First-principles data

A (110) slab of NiSe (thickness of about 9 Å, with substitution of the outermost Se by Te) was studied in DFT-HSE06, where its workfunction equals 4.67 eV.
A (110)-oriented surface of Ag<sub>2</sub>Al<sub>2</sub>Y (P4/nmm, #129) (6.4 Å thick film) was studied in DFT-PBEsol, where its workfunction equals 4.00 eV.
A (001)-oriented surface of IrScTi (Pnma, #62) (7.7 Å thick film) was studied in DFT-HSE06, where its workfunction equals 3.15 eV.
A (11-20)-oriented surface of CuNi<sub>2</sub>Ru (R3m, #160) (5.1 Å thick film) was studied in DFT-HSE06, where its workfunction equals 4.14 eV.
A (001)-oriented surface of Si<sub>4</sub>TiV (C2/m, #12) (14.2 Å thick film) was studied in GAM, where its workfunction equals 4.22 eV.
A (111)-oriented surface of BNi<sub>2</sub> (Fm-3m, #225) (8.3 Å thick film) was studied in vdW-DF2, where its workfunction equals 4.58 eV.
The (100) surface of CaHfIr (P4/nmm) (11.2 Å film) was studied in vdW-DF-C09, where its workfunction equals 2.69 eV.
A (110)-oriented surface of Pt<sub>8</sub>V (I4/mmm, #139) (17.6 Å thick film) was studied in WC, where its workfunction equals 5.27 eV.
Within DFT-r2SCAN, a (10-10)-oriented surface of Nb<sub>3</sub>Pt<sub>2</sub>V<sub>3</sub> (R32, #155) (8.1 Å thick film) is found to have a workfunction of 4.10 eV.
The (11-20) surface of Y4RuCu2Zn (R-3m) (4.9 Å film) was studied in DFT-HSE06, where its workfunction equals 2.92 eV.
Within DFT-PBEsol, a (010)-oriented surface of Ni<sub>13</sub>V<sub>2</sub> (P-1, #2) (11.4 Å thick film) is found to have a workfunction of 4.71 eV.
Within SOGGA, P substituting for Se (3-fold site) in a sheet of PtTa2S2Se4 (12.5% P) (remark: doubtful) is found to have a workfunction of 5.26 eV.